MoTlOCl4 (space group C2, monoclinic) (+2% [001] uniaxial strain) was studied in r²SCAN, where its total magnetic moment per atom equals 0.14 μ_B/atom.
Within GGA-PBEsol, AuLi2 (space group Pnma, orthorhombic) is found to have an average volume per atom of 14.8 Å³ per atom.
MnNi3S4 (space group P-43m, cubic) was studied in GGA-PBEsol, where its K_0 equals 75 GPa.
Within r²SCAN, CsKI2O6 (space group Pm, monoclinic) is found to have an orientationally averaged effective hole mass (harmonic average) of 0.790 m_0.
Ti2Fe (space group I4/mmm, tetragonal) (+1.5% biaxial strain in (110), no Poisson relaxation) was studied in optB88-vdW, where its N(E) within ~0.2 eV of E_F equals 1.223 states/eV per atom and its Fermi-surface average of v_F equals 2.392 10⁵ m/s.
YCuS2 (space group C2/m, monoclinic) was studied in GGA-PBEsol, where its static dielectric constant equals 14.6.
Within BEEF-vdW, NiAgGa4 (space group P4/mmm) is found to have an average volume per atom of 18.2 Å³ per atom.
Within SevenNet-0 (machine-learned potential), Zr3TaMo8 (space group R3m, rhombohedral) is found to have a ΔE_f of -0.21 eV per atom.
Fe3Cu2 (space group P-3m1) was studied in GGA-PBEsol, where its calculated density equals 7.694 g/cm^3, its avg. NN distance r_NN equals 2.358 Å, its a-axis lattice constant equals 3.904 Å, its lattice parameter c equals 4.818 Å and its ⟨d_NN⟩ (Cu site, 11-fold coordination) equals 2.479 Å.
Within GGA-PBEsol, Sc2MnNi3 (space group Cmmm, orthorhombic) (+1.6% [001] uniaxial strain) is found to have a N(E) within ~0.2 eV of E_F of 0.725 states/eV per atom, a near-E_F spin polarization of -27.05 %, a maximum site-projected spin moment of 3.319 μ_B, a strain energy of 0.931 meV/atom and an axial stress under uniaxial loading (tensile positive) of 1.375 GPa.
Within r²SCAN, CuAg5Sn2 (space group Pm) (-1.5% uniaxial strain along [001]) is found to have an a-axis lattice constant of 5.140 Å, a length of lattice vector b of 4.763 Å, a lattice parameter c of 5.888 Å, a calculated density of 9.681 g/cm^3, an avg. NN distance r_NN of 2.878 Å and a shortest Ag nearest-neighbour distance of 2.845 Å.
InAl5NAs5 (space group Pmm2, orthorhombic) was studied in r²SCAN, where its ΔE_f equals -0.52 eV per atom.
HfZr3N4 (space group C2/m, monoclinic) (+0.75% [100] uniaxial strain) was studied in r²SCAN, where its average volume per atom equals 12.0 Å³ per atom.
Fe4Co5 (space group I4/mmm, tetragonal) was studied in HSE, where its ΔE_f equals -0.34 eV per atom.
Within GGA-PBEsol, Ag2CdGeSSe3 (space group Aem2) is found to have a ΔE_f of -0.27 eV per atom.
Within GGA-PBEsol, antiperovskite Ba3SnO (space group Pm-3m, cubic) is found to have a shear modulus (VRH average) of 28.05 GPa, an E_Hill of 68.52 GPa, an elastic stiffness constant C11 of 79.27 GPa, an elastic stiffness constant C12 of 21.92 GPa, an elastic stiffness constant C44 of 27.63 GPa and a Poisson's ratio ν_H in the Hill approximation of 0.222.
Within SCAN, La6SbBi5 (space group C2/m, monoclinic) is found to have a N(E) within ~0.4 eV of E_F of 0.159 states/eV per atom.
Within HSE, Cs2Rb2AgAuP2 (space group C2) (+1.2% shear strain between [010] and [100]) is found to have a calculated direct gap E_g,dir of 1.626 eV, an orientationally averaged effective hole mass (harmonic average) of 1.603 m_0, a strain energy of 0.046 meV/atom and a shear stress τ of 0.036 GPa.
Within HSEsol, Rh2Cu3 (space group R-3m, rhombohedral) is found to have an average volume per atom of 12.3 Å³ per atom.
Within PET-OMat-S (machine-learned potential), SrCrFeP2 (space group I-4m2, tetragonal) (remark: without LO-TO splitting) is found to have a maximum zone-center phonon frequency (no LO-TO splitting) of 405 cm-1.
KSbSeTe (space group R3m) was studied in HSE, where its calculated density equals 4.725 g/cm^3, its avg. NN distance r_NN equals 3.047 Å, its a-axis lattice constant equals 4.317 Å, its lattice parameter c equals 24.00 Å and its ⟨d_NN⟩ (Sb site, 6-fold coordination) equals 2.984 Å.
Sr4Al5Ga (space group Amm2) was studied in r²SCAN, where its average volume per atom equals 30.0 Å³ per atom.
MgZn2O3 (space group P-3m1, trigonal) (+1.6% biaxial strain in (0001), no Poisson relaxation) was studied in r²SCAN, where its strain energy equals 6.334 meV/atom and its mean in-plane stress (negative in compression) equals 6.519 GPa.
CO2 (space group P4_2/mnm, tetragonal) (at p = 1.5 GPa) was studied in PBEsol+D3(BJ), where its effective mass of electrons equals 0.81 m_0.